Calculated properties

bare bixbyite In2O3(111), O atom (bonded to H and C, and to In of the surface; donating an H bond to O) of intact adsorbed iPrOH, coverage 0.56 per nm² / r2SCAN ΔSCF on r2SCAN+rVV10 geometries / BE(O 1s) relative to E_vac of the surface prior to adsorption (single-line experimental calibration): 537.91 eV / EB(O 1s) − EB(substrate O 1s): 2.97 eV / initial-state part of BE(O 1s) − BE(substrate O 1s): 1.41 eV / final-state term of ΔEB(O 1s) relative to the substrate peak: 1.56 eV
In-Ga-Zn oxide (amorphous, 1:3:6 metal atomic ratio), O atom (bonded to 1 Ga and 2 Zn; 3.71 Å from the defect) at interstitial H (charge -1; as a hydroxyl; nearest metals Zn at 2.3 Å, Zn at 2.5 Å, Ga at 2.6 Å, Ga at 2.6 Å and Zn at 2.7 Å) / r2SCAN (remark: such values missed their lab check; a learned potential made the glass; it may ionize in a larger cell; metals trap two of the electrons, and in HSE06 such forms are almost never as stable as charge +1) / ¹⁷O quadrupole coupling constant (C_Q): 5.11 MHz / quadrupolar asymmetry parameter ηQ: 0.38
a single Mg adatom on bare NiSi(010), in the setting Pnma, whose b is the shortest axis / transition-state theory on RPBE with r2SCAN+rVV10's prefactor (remark: the same calculation in r2SCAN+rVV10 missed its lab check on barriers; probably depends on the cell's size; the thin slab distorts; the surface is metastable, as it has a lower form) / hopping rate per path in the easiest direction at 25 °C: 3900 s⁻¹ / hopping rate per path in the easiest direction at 100 °C: 260000 s⁻¹ / hopping rate per path in the easiest direction at 250 °C: 3e+07 s⁻¹ / hopping rate per path in the easiest direction at 400 °C: 4.3e+08 s⁻¹
Ir(111), with a quarter layer of O in fcc hollows (2×2), band of the C-H stretch of CH bonded to two C and Ru (the lower in wavenumber of 2 such; one mode per cell) at the reacting site after the step RuCp2 → C10H9Ru* + H* (RuCp2 dissociates at a C-H bond of a ring), cell area 1.0 nm² / r2SCAN+rVV10 (remark: not checked against measurements; the product may have lower forms) / IIR per cell (E ⊥ surface): 0.2 km/mol